Ga2MnSSe3 in P1 was studied in r2SCAN, where its electron mass (at 15° from [1−1−1]) equals 0.58 m_e, its electron mass (at 16° from b) equals 0.64 m_e and its electron mass (at 18° from the normal to the ab plane) equals 0.83 m_e. Within r2SCAN, AgPuMo2O8 in I-4 is found to have an electron mass (in the ab plane) of 5.2 m_e and an electron mass (along c) of 17 m_e. GaMoO8Sr4 in Cmmm was studied in r2SCAN+U, where its electron mass (along a) equals 0.91 m_e and its electron mass (along c) equals 2.2 m_e. AgO8RbS2 in C2/m was studied in r2SCAN, where its electron mass (along b) equals 0.96 m_e and its electron mass (at 2° from the normal to the bc plane) equals 20 m_e.